DFT results

HfTi2N3 in I4/mmm, O_N center (next to 4 Hf and 2 Ti), 1 in every 15 substituted
functional: DFT-PBE
near-Fermi-level density of states (DOS, window half-width ≈ 0.4 eV): 0.389 states/eV per atom

CaCdPb in P-62m, Sc_Ca center, Sc doping level: 11.1%
functional: DFT-PBEsol
near-Fermi-level density of states (DOS, window half-width ≈ 0.4 eV): 0.274 states/eV per atom

InGaSeTe in C2, (100) surface plane, 12.7-Å-thick slab
functional: MACE-MPA-0 (machine-learned potential)
specific surface energy: 0.10 J/m2

BaNCSI in P21/m
functional: MACE-MPA-0+D3(BJ) (machine-learned potential)
isotropic shear modulus μ (Hill approximation): 10.53 GPa
modulus of elasticity (Hill average): 28.03 GPa
highest Γ-point phonon frequency of the simulation cell: 2101 cm⁻¹
Poisson's ratio (Hill): 0.332
aggregate compressional wave velocity VP: 3.253 km s⁻¹
transverse sound velocity vt of the polycrystalline aggregate: 1.633 km s⁻¹

Al2CTe in R3m, (11-20) surface plane, 9.1-Å-thick slab
functional: MACE-MPA-0+D3(BJ) (machine-learned potential)
specific surface energy: 0.65 J/m2

GaAs in I-4m2, Fe substituting for Ga, under +3% of biaxial strain in the (001) plane, 1 in 16
functional: DFT-PBEsol
a: 4.127 angstrom
average distance from the impurity site to the 4 nearest atoms: 2.393 angstrom
atomic volume change ΔΩ/Ω0: -0.708 %

chalcopyrite cadmium germanium arsenide in I-42d, As_Ge^{0} center, 32-atom cell, chemical potentials of the pure elements
functional: DFT-PBEsol
E_f: 0.98 eV

RbYS2 in R-3m, (11-20) surface, 6.1 Å film
functional: DFT-PBE
specific surface energy: 0.66 J/m2

1T-tin disulfide, 2D slab, 3-layer
functional: B3LYP
EA: 4.76 eV
measured: SnS2 (P-3m1): electron affinity = 4.16 eV (single crystal, 300 K, slight surface contamination, possible band bending, XPS and IPES)

Sb4SSe2Te3, Br_Se center (6-fold site) in a sheet, 1 in every 4 substituted
functional: DFT-HSE06
remark: doubtful
work function φ: 4.41 eV

ordered AlP0.5As0.5 in Cm, (010) surface plane, 11.9-Å-thick slab
functional: PBE0@PBE
calculated E_gap: 2.46 eV

NbWGe2Si2 in C2/m, (100) surface plane, 12.2-Å-thick slab
functional: DFT-r2SCAN
work function φ: 4.32 eV